## Y5PtAu4 (space group No. 123), (110) surface, 7.5-Å-thick slab
PET-OMat-S (machine-learned potential) results
specific surface energy: 0.88 J/m²

## RaAg2SiSe4 (space group I222), (001) surface, 8.4 Å film
HSE06 results
specific surface energy: 0.25 J/m²

## Zn3S2Se (space group No. 36), (110) surface, 3.8-Å-thick slab
MACE-MPA-0 (machine-learned potential) results
specific surface energy: 0.26 J/m²

## RuIr3 (space group No. 166), (11-20) surface, 6.7-Å-thick slab
TM results
remark: doubtful: it includes the strain energy of another functional's geometry
specific surface energy: 3.63 J/m²

## Ti4SnPN2 (space group No. 187), (11-20) surface, 4.7-Å-thick slab
PBEsol results
specific surface energy: 1.95 J/m²

## ScZnIn (space group No. 189), (10-10) surface, 13.1-Å-thick slab
r2SCAN results
specific surface energy: 1.19 J/m²

## HfZrCSi (space group No. 123), (110) surface, 10.0-Å-thick slab
r2SCAN+SOC results
remark: doubtful: it includes the strain energy of another functional's geometry
specific surface energy: 0.98 J/m²

## CaZnPH (space group P63mc), (11-20) surface, 4.0 Å film
PET-OMAD-S (machine-learned potential) results
specific surface energy: 0.76 J/m²